Calculations on tetragonal Ni2Cu9P4 in I4/m, tetragonal (NSP calculation) with r2SCAN+rVV10 yield a density of 6.94 g/cm³, a cohesive energy of 4.14 eV/atom and a states at Fermi level of 0.41 per eV per atom.
Calculations on hexagonal CoFe3Rh2O9 in P63/mcm, hexagonal with r2SCAN+U yield a density of 5.94 g/cm³ and a states at Fermi level of 0.143 per eV per atom.
Calculations on rhombohedral Na2Co(CO3)2 in R-3, rhombohedral with r2SCAN+U yield a density of 3.26 g/cm³ and an energy above competing phases of 3 meV/atom.
Calculations on monoclinic Sr4Nb5O15 in C2/m, monoclinic with r2SCAN meta-GGA yield a density of 5.45 g/cm³, an energy above competing phases of 1 meV/atom, a cohesive energy of 6.54 eV/atom and a states at Fermi level of 0.21 per eV per atom.
Calculations on rhombohedral Fe3Co2 in R-3m, rhombohedral with r2SCAN meta-GGA yield a density of 8.27 g/cm³, an energy above competing phases of 33 meV/atom, a cohesive energy of 4.85 eV/atom and a states at Fermi level of 0.42 per eV per atom.
With r2SCAN+rVV10, we obtain for Al3SbO6 in Cmc21 a density of 4.29 g/cm³, an energy above competing phases of 26 meV/atom and a cohesive energy of 5.98 eV/atom.
With revTPSS, we obtain for orthorhombic Hf3BC2 in Cmcm, orthorhombic a density of 12.50 g/cm³ and a states at Fermi level of 0.25 per eV per atom.
Calculations on monoclinic MgPdC in C2/m, monoclinic with r2SCAN meta-GGA yield a density of 5.78 g/cm³, an energy above competing phases of 73 meV/atom, a cohesive energy of 4.88 eV/atom and a states at Fermi level of 0.23 per eV per atom.
With r2SCAN meta-GGA, we obtain for tetragonal LiMnN in P4/nmm, tetragonal a density of 4.13 g/cm³, an energy above competing phases of 53 meV/atom and a cohesive energy of 3.74 eV/atom.
With r2SCAN meta-GGA, we obtain for tetragonal ZrNb3Fe8 in I-42d, tetragonal a density of 8.08 g/cm³, an energy above competing phases of 19 meV/atom, a cohesive energy of 5.25 eV/atom and a states at Fermi level of 0.79 per eV per atom.
With r2SCAN+rVV10, we obtain for orthorhombic Ga3S4 in Cmcm, orthorhombic a density of 3.49 g/cm³, an energy above competing phases of 21 meV/atom and a cohesive energy of 3.84 eV/atom.
With r2SCAN meta-GGA, we obtain for trigonal LiYbAlF6 in P-31c, trigonal a density of 4.98 g/cm³, an energy above competing phases of -5 meV/atom and a cohesive energy of 5.15 eV/atom.
With r2SCAN+U, we obtain for V3O4 in P2 a density of 4.86 g/cm³, an energy above competing phases of 49 meV/atom and a states at Fermi level of 0.05 per eV per atom.
Calculations on monoclinic ZnAlSiP3 in Cm, monoclinic with LAK yield a density of 2.95 g/cm³ and an energy above competing phases of 45 meV/atom.
With r2SCAN meta-GGA, we obtain for monoclinic AuTaO4 in P21/c, monoclinic a density of 10.43 g/cm³, an energy above competing phases of 95 meV/atom and a cohesive energy of 5.56 eV/atom.
With r2SCAN+U, we obtain for tetragonal RbMnO2 in I-42d, tetragonal a density of 4.23 g/cm³, an energy above competing phases of 138 meV/atom and a states at Fermi level of 0.34 per eV per atom.
With r2SCAN meta-GGA, we obtain for Mg2WFe in F-43m a density of 7.74 g/cm³, an energy above competing phases of 523 meV/atom, a cohesive energy of 3.49 eV/atom and a states at Fermi level of 0.30 per eV per atom.
With r2SCAN meta-GGA, we obtain for hexagonal AlF3 in P6322, hexagonal a density of 3.59 g/cm³, an energy above competing phases of 51 meV/atom and a cohesive energy of 5.38 eV/atom. Experimentally, AlF3 (R-3c) has a cohesive energy of 5.3571 eV per atom (298.15 K, enthalpy of atomisation at 298 K). Experimentally, AlF3 (trigonal, R-3c) has a density of 3.1 g/cm³.
Calculations on monoclinic Ru2O3 in C2/c, monoclinic with r2SCAN meta-GGA yield a density of 7.99 g/cm³, a cohesive energy of 5.17 eV/atom and a states at Fermi level of 0.104 per eV per atom.
With r2SCAN+rVV10, we obtain for Y3HfO(OH)11 in P1 a density of 4.77 g/cm³, an energy above competing phases of 44 meV/atom and a cohesive energy of 5.12 eV/atom.
With r2SCAN+U, we obtain for monoclinic CoWO3(CO3) in P21/c, monoclinic a density of 6.08 g/cm³ and an energy above competing phases of 40 meV/atom.
With r2SCAN meta-GGA, we obtain for Cr4B in P-4m2 a density of 6.62 g/cm³, an energy above competing phases of 9 meV/atom, a cohesive energy of 4.19 eV/atom and a states at Fermi level of 0.28 per eV per atom. As measured, Cr4B (orthorhombic, D1f type, Fddd) has a density of 6.24 g/cm³ (calculated from lattice constants).
With r2SCAN meta-GGA, we obtain for tetragonal Zn2HfO4 in P4122, tetragonal a density of 7.56 g/cm³ and a cohesive energy of 5.44 eV/atom.
Calculations on CuRuO3 in P-1 with r2SCAN meta-GGA yield a density of 6.51 g/cm³, an energy above competing phases of 91 meV/atom, a cohesive energy of 4.68 eV/atom and a states at Fermi level of 0.10 per eV per atom.